DFT results

PBE gives a (001)-oriented film of ZrC (about 9 Å thick) a density of states within about 0.2 eV of the Fermi level of 0.173 states/eV per atom.
LDA predicts that a two-dimensional structure of SnCuO<sub>2</sub> (space group P4mm, No. 99) (1 layer) (remark: doubtful) has a density of states within about 0.2 eV of the Fermi level of 0.244 states/eV per atom.